First-principles data

Formula  Symmetry  System  Method  Surface energy [J/m2]
rhombohedral Ba2CdTeO6  R-3  (10-14) facet  r2SCAN  1.13
triclinic In3AsTe6  P-1  (001) facet  r2SCAN+rVV10  0.15